We ran r2SCAN meta-GGA on cubic K2LiAlF6 (space group Fm-3m) and found that its electric field gradient Vzz at K is 0.00 ×10²¹ V/m², its electric field gradient Vzz at Li is 0.00 ×10²¹ V/m², its electric field gradient Vzz at Al is 0.00 ×10²¹ V/m², its electric field gradient Vzz at F is 6.95 ×10²¹ V/m² and its EFG asymmetry parameter η at the F site is 0.00. When NaHgRhF6 (space group P-31c) is calculated with HSE06 hybrid DFT, the calculated Eg^dir is 3.40 eV, the calculated fundamental gap including spin–orbit effects is 3.26 eV and the calculated direct gap Eg,dir with spin-orbit coupling included is 3.30 eV.